Simulation summary

| Crystal | Symmetry | Case | Functional | Result |
|---|---|---|---|---|
| MgNSr$_{2}$Zn | P4/mmm | - | PET-MAD-S 1.6 (machine-learned potential) | second-order elastic constant C$_{44}$ 35.20 GPa; highest Γ-point phonon frequency of the simulation cell 577.9 cm⁻¹; isotropic Poisson ratio (VRH) 0.230; longitudinal sound speed in the polycrystalline material 4.720 km/s; polycrystalline transverse sound velocity 2.795 km/s; Debye characteristic temperature from elastic data 318.7 K |
| Ba3PtPd4Au4 | P2 | 2 + 2 superlattice | r2SCAN+SOC | near-Fermi-level density of states (DOS, window half-width ≈ 0.4 eV) 0.303 states/eV per atom |